Computed values

Crystal & Space group & Case & Theory & Remark & Density of states within about 0.4 eV of the Fermi level [states/eV per atom] \\
\hline
Pt10Cd2AsP & I4/mmm & - & LDA (VWN) & doubtful & 0.424 \\
A15 Ti3Ir & - & Hg-on-Ir substitution (Hg_{Ir}), 1 in 8 & PBE & - & 1.289 \\